With r2SCAN on HSE06 geometries, we obtain for a complex of a N self-interstitial and Al-site Ge in AlN (charge +1, spin 1/2, about Cs symmetry, nucleus: Al with 5 N at 1.91 to 2.22 Å, 3.22 Å from the atom with the most spin) a quadrupole coupling eQVzz/h of ²⁷Al of -4.91 MHz and a net spin on the atom (in its Voronoi cell) of -0.004 electrons.
With PBEsol on HSE06 geometries, we obtain for an oxygen divacancy in theta-Al2O3 in #12 (charge +1, spin 1/2, on the O site with 3 Al at a mean 1.83 Å and the O site with 3 Al at a mean 1.79 Å, about C1 symmetry, nucleus: Al with 5 O at 1.84 to 1.96 Å, 3.48 Å from the atom with the most spin) (remark: this charge is never the stable one) a quadrupole coupling eQVzz/h of ²⁷Al of 8.21 MHz and a net spin on the atom (in its Voronoi cell) of 0.134 electrons.